DFT results

compound & symmetry & method & result \\
\hline
YSc2InN4 & P2/m & PET-MAD-S 1.6+D3(BJ) (machine-learned potential) & formation enthalpy -1.6 eV per atom \\
Na2ZrWCl6 & P-3m1 & optB88-vdW & average volume per atom 24 Å3/atom \\